First-principles data

formula	space group	case	functional	valence band maximum below the vacuum level [eV]
AgCdAlTe3	I-42d	(110) surface	DFT-r2SCAN	5.59